Computed values

At the GGA-PBEsol level, the Ta-Nb-W-Mo compound Ta2NbW3Mo6 (Immm) shows a lowest q = 0 optical phonon frequency ν_opt (minus sign if imaginary) of 121.2 cm^-1.

According to PET-OMat-S (machine-learned potential), the Co-Pt-Pd-Ni compound CoPtPdNi (I-4m2) has a lowest q = 0 optical phonon frequency ν_opt (minus sign if imaginary) of 113.9 cm^-1.

According to GGA-PBEsol, V4Au2CN (P-3m1) has a lowest q = 0 optical phonon frequency ν_opt (minus sign if imaginary) of 61.97 cm^-1.

According to PET-MAD-S 1.6 (machine-learned potential), AgGeSiP3 (Cm) has a lowest q = 0 optical phonon frequency ν_opt (minus sign if imaginary) of 61.43 cm^-1.

According to MACE-MPA-0 (machine-learned potential), the Cr-Mn-Co compound CrMn2Co (P4/mmm) has a lowest q = 0 optical phonon frequency ν_opt (minus sign if imaginary) of 160.9 cm^-1.

At the GGA-PBEsol level, the Co-Al compound CoAl12 (Im-3) shows a lowest q = 0 optical phonon frequency ν_opt (minus sign if imaginary) of 143.1 cm^-1.

According to GGA-PBEsol, BaPd2SnSb (barium palladium tin antimonide) (P21/m) has a lowest q = 0 optical phonon frequency ν_opt (minus sign if imaginary) of 31.96 cm^-1.

According to PET-OMat-S (machine-learned potential), the Mn-Co compound Mn3Co2 (C2/c) has a lowest q = 0 optical phonon frequency ν_opt (minus sign if imaginary) of 137.5 cm^-1.

At the GGA-PBEsol level, the Sc-Ir-Cu compound Sc3Ir2Cu (Cmmm) shows a lowest q = 0 optical phonon frequency ν_opt (minus sign if imaginary) of 48.73 cm^-1.

According to EAM (force field), the Mg-Zr-Pt-Ag compound MgZrPtAg (F-43m) has a lowest q = 0 optical phonon frequency ν_opt (minus sign if imaginary) of 110.1 cm^-1.

According to PET-OMat-S (machine-learned potential), Ca2BiSb (calcium bismuth antimonide) (R3m) has a lowest q = 0 optical phonon frequency ν_opt (minus sign if imaginary) of 68.09 cm^-1.

At the SevenNet-0 (machine-learned potential) level, Nb6FeAs2 (P-62m) shows a lowest q = 0 optical phonon frequency ν_opt (minus sign if imaginary) of 71.79 cm^-1.